r²SCAN+rVV10 gives glassy 65SiO$_2$–35GeO$_2$ (mol%) (remark: a learned potential made the glass) a specific mass of 2.76 g cm⁻³.